Simulation summary

Compound, System, Theory, Remark, Distance from Na to its nearest atom [Å]
Na interstitial in amorphous SiOCN with an H content of 11%, "charge +1 e, most stable site in each amorphous cell, cell-averaged", DFT (r2SCAN), this method missed its lab check; the glass is a bond-switching model, 2.42
sodium interstitial in amorphous La₂O₃, "charge +1 e, most stable site in each amorphous cell, cell-averaged", DFT (r2SCAN), this method missed its lab check; a learned potential made the glass, 2.31
additional sodium atom in an amorphous Si-rich SiN:H matrix with 13 atomic percent hydrogen, "charge +1 e, most stable site in each amorphous cell, cell-averaged", DFT (r2SCAN), this method missed its lab check; the glass is a bond-switching model, 2.22
an extra Na atom in amorphous SiBCN with 8% H, "charge +1, mean over cells' lowest sites", DFT (r2SCAN), this method missed its lab check; the glass is a bond-switching model; the guest binds to a flaw of the glass in some cells, 2.41
extra Na atom in organosilicate glass (SiCOH) whose bridges are one-quarter CH₂, "charge 0 e, most stable site in each amorphous cell, cell-averaged", DFT (r2SCAN), this method missed its lab check; the glass is a bond-switching model; charge or spin leaves the guest in some cells, 2.47
an extra Na atom in amorphous Si2N2O, "charge +1, mean over cells' lowest sites", DFT (r2SCAN), this method missed its lab check; a learned potential made the glass; the guest binds to a flaw of the glass in some cells, 2.28
extra sodium atom in amorphous SiOₓ where x = 1.75, "charge +1 e, most stable site in each amorphous cell, cell-averaged", DFT (r2SCAN), this method missed its lab check; the glass is a bond-switching model, 2.35
sodium interstitial in amorphous WO₃, "charge +1 e, most stable site in each amorphous cell, cell-averaged", DFT (r2SCAN), this method missed its lab check; a learned potential made the glass, 2.32